Q: What does r2SCAN+rVV10 with HSE06 band edges give for a film of tetragonal CdSiAs2(110) on chalcopyrite MgGeAs2(110) (remark: not checked against measurements)?
A: The valence offset (film less substrate) is 0.12 eV and the conduction offset (film less substrate) is 0.06 eV.

Task: estimate the r2SCAN+rVV10 with HSE06 band edges result for a film of pyrite-type RuTe2(110) on cubic antiperovskite Ca3PN(110).
Answer: valence offset (film less substrate) -0.91 eV and conduction offset (film less substrate) -1.83 eV

Task: estimate the r2SCAN+rVV10 with HSE06 band edges result for a film of cubic GaSb(110) on monoclinic SrSiO3(100).
Answer: valence offset (film less substrate) 4.15 eV and conduction offset (film less substrate) -1.69 eV

Q: What does r2SCAN+rVV10 with HSE06 band edges give for a film of cubic ZnSe(110) on orthorhombic AlGaN2(100) [wurtzite (11-20)]?
A: The valence offset (film less substrate) is 0.68 eV and the conduction offset (film less substrate) is -1.37 eV.